Simulation summary

## LuSnSbO₆ (space group P2₁/c)
HSE06 results
calculated Eg: 3.17 eV

## CuTe₂I (space group P2₁/c)
HSE06 results
calculated Eg: 1.46 eV
measured: optical gap 1.2 eV (single crystal, 298 K, spectral reflectance)

## La2HfSe5 (space group Pbam)
HSE06 results
calculated Eg: 0.53 eV

## K2Se2S (space group Cmc21)
r2SCAN+rVV10 results
calculated Eg: 1.11 eV

## Li₃AlTe₃ (space group C222₁)
HSE06 results
calculated Eg: 2.90 eV

## HoOF (space group F-43m)
HSE06 results
remark: 4f levels left out
calculated Eg: 7.67 eV

## Y₂Be₂SiO₇ (space group P2₁)
LDA results
calculated Eg: 4.50 eV

## MgI (space group P-3m1), start: r²SCAN
GW (G₀W₀@r2SCAN) results
calculated Eg: 2.12 eV

## LuBi₃(AsO₄)₄ (space group P4̄m2)
DD-r2SCANH with spin-orbit coupling results
calculated Eg: 5.04 eV

## LiAlO₂ (space group P3̄m1)
HSE06 results
calculated Eg: 8.15 eV

## UTaO₅F (space group P1̄)
HSE06 results
calculated Eg: 3.95 eV

## Sr₂Al₂O₅ (space group Ima2)
r2SCAN results
calculated Eg: 3.57 eV